Simulation summary

| Compound | Space group | System | Method | Remark | Result |
|---|---|---|---|---|---|
| Ti5SiCN3 | No. 44 | - | PET-MAD-S 1.6 (machine-learned potential) | - | bulk modulus B 212 GPa |
| KCrO2 (potassium chromite) | No. 194 | (11-20) facet, 7.6 Å slab | r2SCAN+rVV10 | not the ground state | largest atomic spin magnetic moment 2.623 μB |
| (110)-oriented Cr3Ru surface | No. 123 | 4.0 Å slab | r²SCAN | doubtful | work function φ 4.61 eV |
| (110)-oriented ScNbRuRh surface | No. 216 | 11.2 Å slab | r²SCAN | - | work function φ 4.22 eV |
| AgF | P63/mmc | (10-10) surface, 5.3 Å film | HSE12 | doubtful: it includes the strain energy of another functional's geometry | surface energy 0.31 J m-2 |
| (110)-oriented Ti4FePd3 surface | No. 123 | 6.0 Å slab | GGA-PBEsol | - | DOS within ~0.2 eV of EF 1.058 states/eV per atom |
| (11-20)-oriented In2GaNSb2 surface | No. 156 | 8.2 Å slab | GGA-PBEsol | - | VBM depth below vacuum 4.63 eV |
| (100)-oriented EuCuGa3 surface | No. 107 | 4.2 Å slab | GGA-PBEsol | not the ground state | surface energy 1.18 J m-2 |
| Hg2SeS | Cm | - | DFT-LDA | doubtful: it includes the strain energy of another functional's geometry | energy relative to the composition-weighted average of HgSe and HgS in their P63mc forms 5.255 meV atom⁻¹ |
| RbBeCl3 | No. 36 | neutral beryllium-site vacancy, calculated in a cell of 30 atoms | r²SCAN | - | average outward displacement of the defect's nearest neighbors -0.238 Å; largest displacement of a host atom 1.448 Å |
| Sc5Pd2Au | No. 140 | zirconium atom occupying a scandium lattice site (12-fold site), 1 in every 20 substituted | HSE | - | substitutional energy 0.53 eV |
| (100)-oriented BeCdSe2 surface | No. 31 | 5.8 Å slab | HISS | doubtful: it includes the strain energy of another functional's geometry | surface energy 0.39 J m-2 |